DFT results

At the WC level, SnVMoS6 (P3m1) (3 GPa) shows a magnetic moment per atom of 0.11 Bohr magnetons per atom.